LDA gives the Heusler Rh₂NiSn(110) surface (8.6 Å slab) (remark: doubtful: it includes the strain energy of another functional's geometry) a γ_surf of 1.9 J/m².
r2SCAN+D4 gives the InAlTe₃(100) surface (P2₁/c) (12.4 Å slab) a γ_surf of 0.2 J/m².
vdW-DF-cx predicts that the Ag₄Cu₃(001) surface (C2/m) (7.5 Å slab) (remark: doubtful: it includes the strain energy of another functional's geometry) has a γ_surf of 1.4 J/m².
r²SCAN predicts that the Pd₈CuSi₂(001) surface (Immm) (17.1 Å slab) has a γ_surf of 1.5 J/m².
optB88-vdW predicts that the (112̄0) facet of diniobium carbide (Nb₂C) (P3̄m1) (6.2 Å slab) (remark: doubtful: it includes the strain energy of another functional's geometry) has a γ_surf of 3.3 J/m².
GGA-PBEsol predicts that the MgLaPd₄In₂(112̄0) surface (R3̄m) (9.1 Å slab) has a γ_surf of 1.2 J/m².
BEEF-vdW predicts that the Ti₂RuAu(110) surface (P4/mmm) (8.6 Å slab) (remark: doubtful: it includes the strain energy of another functional's geometry) has a γ_surf of 1.7 J/m².
r²SCAN predicts that the Rb₃AuI₂(100) surface (I4/mmm) (10.2 Å slab) has a γ_surf of 0.2 J/m².
r2SCAN+D3(BJ) gives the (100) surface of Ga3Al2P5 (C2) (12.9 Å film) (remark: doubtful: it includes the strain energy of another functional's geometry) a γ_surf of 1.6 J/m².
N12-SX predicts that the (100) facet of magnesium selenate (MgSeO₄) (I4̄) (13.5 Å slab) (remark: doubtful: it includes the strain energy of another functional's geometry) has a γ_surf of 0.4 J/m².
PET-MAD-S 1.6 (machine-learned potential) predicts that the (11-20) surface of SnGe8C (R3m) (5.9 Å film) has a γ_surf of 0.7 J/m².
HSE predicts that the Y₃NiCu₂Al₃(101̄0) surface (P6̄2m) (6.0 Å slab) (remark: doubtful: it includes the strain energy of another functional's geometry) has a γ_surf of 1.4 J/m².
r²SCAN gives the (010) surface of InAuZrTe3 (Cmcm) (7.5 Å film) a γ_surf of 0.1 J/m².
r2SCAN+SOC gives the Li₂SrSnSe₄(100) surface (I4̄2m) (3.5 Å slab) (remark: doubtful: it includes the strain energy of another functional's geometry) a γ_surf of 0.4 J/m².
AM05 gives the Rh₂Pt(100) surface (Pnma) (10.8 Å slab) (remark: doubtful: it includes the strain energy of another functional's geometry) a γ_surf of 2.8 J/m².
GGA-PBEsol gives the BaRu₂O₆(100) surface (Pbam) (6.0 Å slab) a γ_surf of 0.8 J/m².
PET-OMat-S (machine-learned potential) predicts that the orthorhombic europium(III) fluoride(010) surface (10.5 Å slab) has a γ_surf of 0.3 J/m².
r2SCAN+SOC predicts that the Mg₂PdAu₆(010) surface (C2/m) (3.9 Å slab) (remark: doubtful: it includes the strain energy of another functional's geometry) has a γ_surf of 1.2 J/m².
GAM predicts that the Ta₄Ga₂C(100) surface (Pbam) (3.6 Å slab) (remark: doubtful: it includes the strain energy of another functional's geometry) has a γ_surf of 2.7 J/m².
HSE gives the AuCuIn₄(101) surface (P4/mmm) (11.1 Å slab) (remark: doubtful: it includes the strain energy of another functional's geometry) a γ_surf of 0.7 J/m².
HSE gives the NbMoAl₆(010) surface (C2/m) (3.9 Å slab) (remark: doubtful: it includes the strain energy of another functional's geometry) a γ_surf of 2.1 J/m².
vdW-DF3-opt2 predicts that the ordered KHgAs₀.₅Sb₀.₅(112̄0) surface (P3m1) (9.3 Å slab) (remark: doubtful: it includes the strain energy of another functional's geometry) has a γ_surf of 0.4 J/m².
PET-MAD-S 1.6 (machine-learned potential) predicts that the La₃In₂Ge(101̄0) surface (P3̄m1) (9.3 Å slab) has a γ_surf of 0.9 J/m².
GGA-PBEsol gives the CsPSSe₂(110) surface (Immm) (17.0 Å slab) a γ_surf of 0.1 J/m².
PET-OMAD-S (machine-learned potential) gives the ordered Sr₀.₅Ca₀.₅AgAs(112̄0) surface (P3̄m1) (4.5 Å slab) a γ_surf of 0.8 J/m².
HSE predicts that the LaScSe₂(112̄0) surface (R3̄m) (11.9 Å slab) (remark: doubtful: it includes the strain energy of another functional's geometry) has a γ_surf of 0.8 J/m².
PET-OMat-S (machine-learned potential) gives the (10-10) surface of Sc3RhNi2Sn3 (P-62m) (18.8 Å film) a γ_surf of 1.4 J/m².
WC predicts that the Sn₃AsTe₂(001) surface (C2/m) (19.7 Å slab) (remark: doubtful: it includes the strain energy of another functional's geometry) has a γ_surf of 0.3 J/m².
AM05 gives the (101) facet of manganese aluminum (MnAl) (I4₁/amd) (13.2 Å slab) (remark: doubtful: it includes the strain energy of another functional's geometry) a γ_surf of 2.7 J/m².
PBEsol+D3(BJ) predicts that the (100) surface of Cd3S2Te (Imm2) (6.4 Å film) (remark: doubtful: it includes the strain energy of another functional's geometry) has a γ_surf of 0.6 J/m².
r²SCAN predicts that the Fe₃Ir(0001) surface (R3̄m) (5.1 Å slab) (remark: doubtful: it includes the strain energy of another functional's geometry) has a γ_surf of 2.8 J/m².
HSE gives the ScAu₂Si(001) surface (Cmcm) (10.4 Å slab) (remark: doubtful: it includes the strain energy of another functional's geometry) a γ_surf of 1.6 J/m².